Computed values

With PBEsol on rescaled r2SCAN geometries, we obtain for the Si-H pair (Si on Ru's site and interstitial H) in Ru [P63/mmc] (96-site supercell, 2.14 Å apart, sharing 4 host neighbours, H beside 5 Ru) (remark: not checked against measurements) a binding energy (positive for attraction) of -0.225 eV.

With DFT (r2SCAN), we obtain for the Ru-O complex (substitutional Ru and off-center substitutional O on two Ni sites) in nickel monoaluminide [Pm-3m] (CsCl type structure, 108-site supercell, 4.15 Å apart, on lattice sites 4.05 Å apart, sharing 1 host neighbour, O beside 4 Al and 1 Ni) (remark: not checked against measurements; may include binding to the vacancy beside O) a binding energy (positive for attraction) of 0.119 eV.

Calculations on the Ni-F pair (Ni on Cu's site and F on Cu's site) in Cu [Fm-3m] (108-site supercell, 2.07 Å apart, on lattice sites 2.53 Å apart, sharing 4 host neighbours) with PBEsol on rescaled r2SCAN geometries (remark: the same calculation in r2SCAN missed its lab check on indium's pairs in Cu and Ag) yield a binding energy (positive for attraction) of -0.121 eV.

With PBEsol on rescaled r2SCAN geometries, we obtain for the H-N interstitial pair in rhodium metal [Fm-3m] (108-site supercell) (remark: not checked against measurements) an E_bind for the most energetically favourable geometry found (positive if bound) of -0.016 eV.

With RPBE on rescaled r2SCAN geometries, we obtain for the Cu-O complex (substitutional Cu and off-center substitutional O on two Ir sites) in iridium [Fm-3m] (108-site supercell) (remark: the same calculation in r2SCAN missed its lab check on indium's pairs in Cu and Ag; may include binding to the vacancy beside O) an E_bind for the most energetically favourable geometry found (positive if bound) of 0.200 eV.

With r2SCAN+rVV10, we obtain for one N atom on free-standing monolayer h-BN with a six-atom hole (one ring) (remark: barely checked against measurements) an energy released on binding the free atom at its most stable site of 4.63 eV, a deepest-site binding energy relative to ½ N2 (negative if favourable) of 0.15 eV and a relative stability vs an adatom on the pristine sheet at the deepest site (negative = more stable) of -4.45 eV.

Calculations on one In atom on free-standing pristine graphene, at 6% biaxial tension with RPBE on r2SCAN+rVV10 geometries (remark: the same calculation in r2SCAN+rVV10 missed its lab check) yield a binding strength at the deepest site, measured from the isolated atom (positive if bound) of 0.89 eV and a saddle-point energy for passing through, measured from the free-atom limit of 8.52 eV.

Calculations on Ru single atom + V_S(top) in free-standing 1T-SnS2 monolayer with RPBE on r2SCAN+rVV10 geometries (remark: the same calculation in r2SCAN+rVV10 missed its lab check; a lower state that displaces an atom of the sheet isn't counted) yield a binding strength at the deepest site, measured from the isolated atom (positive if bound) of 5.64 eV and a lowest-energy-site energy with respect to an adatom on the pristine monolayer of -1.20 eV.

With PBEsol on rescaled r2SCAN geometries, we obtain for the C_i–P_Mo defect pair in molybdenum [Im-3m] (108-site supercell, 2.76 Å apart, sharing no host neighbours, C beside 5 Mo) (remark: not checked against measurements; the interaction reaches far, so further shells and periodic images may matter) a binding energy (positive for attraction) of -0.592 eV.

With HSE06+rVV10 on r2SCAN+rVV10 geometries, we obtain for one cesium atom on free-standing monolayer 1H-WSe2 with a vacancy of one tungsten and all its six selenium neighbours (remark: the same calculation in r2SCAN+rVV10 missed its lab check; the empty opening is metastable) a binding strength at the deepest site, measured from the isolated atom (positive if bound) of 3.73 eV, a saddle-point energy for passing through, measured from the free-atom limit of -2.61 eV, a lowest-energy-site energy with respect to an adatom on the pristine monolayer of -2.31 eV and a transition-state energy for passing through the sheet, relative to an adatom on the pristine sheet of -1.19 eV.

Calculations on one H atom on defective freestanding ML 1H-MoS2 (single S vacancy in the top plane) with r2SCAN+rVV10 (remark: barely checked against measurements) yield an energy released on binding the free atom at its most stable site of 2.68 eV, a deepest-site binding energy relative to ½ H2 (negative if favourable) of -0.35 eV and a relative stability vs an adatom on the pristine sheet at the deepest site (negative = more stable) of -1.92 eV.

With rev-vdW-DF2 on r2SCAN+rVV10 geometries, we obtain for single Ca atom on S-deficient freestanding monolayer GaS, one S atom removed from the top surface (remark: the same calculation in r2SCAN+rVV10 missed its lab check; a lower state that displaces an atom of the sheet isn't counted) a binding strength at the deepest site, measured from the isolated atom (positive if bound) of 2.49 eV and a lowest-energy-site energy with respect to an adatom on the pristine monolayer of -0.91 eV.

Calculations on one Cd atom on free-standing graphene with a six-atom hole (one ring) whose 6 rim atoms each carry one F with RPBE on r2SCAN+rVV10 geometries (remark: the same calculation in r2SCAN+rVV10 missed its lab check; a lower state that displaces an atom of the sheet isn't counted; a site away from the opening is lower) yield a binding strength at the deepest site, measured from the isolated atom (positive if bound) of -0.07 eV and a lowest-energy-site energy with respect to an adatom on the pristine monolayer of -0.05 eV.

Calculations on the Ru-N pair (Ru on Cu's site and interstitial N) in CuAl2 [I4/mcm] (θ phase structure, 96-site supercell, 5.71 Å apart, sharing no host neighbours, N beside 4 Al) with DFT (r2SCAN) (remark: not checked against measurements; may not be converged with the k-mesh) yield a binding energy (positive for attraction) of -0.011 eV.

Calculations on one Cr atom on free-standing pristine monolayer 1H-WSe2, at 2% biaxial tension with HSE06+rVV10 on r2SCAN+rVV10 geometries (remark: the same calculation in r2SCAN+rVV10 missed its lab check) yield a binding strength at the deepest site, measured from the isolated atom (positive if bound) of 0.80 eV and a saddle-point energy for passing through, measured from the free-atom limit of 1.26 eV.

With r2SCAN+rVV10, we obtain for one V atom on free-standing monolayer 1H-MoSe2 with two neighbouring empty Se columns (remark: this method missed its lab check) a binding strength at the deepest site, measured from the isolated atom (positive if bound) of 4.85 eV, a saddle-point energy for passing through, measured from the free-atom limit of -3.99 eV, an energy at the most stable site relative to bulk V of 0.07 eV, an energy relative to bulk V at the transition state for passing through of 0.92 eV, a lowest-energy-site energy with respect to an adatom on the pristine monolayer of -2.87 eV and a transition-state energy for passing through the sheet, relative to an adatom on the pristine sheet of -2.02 eV.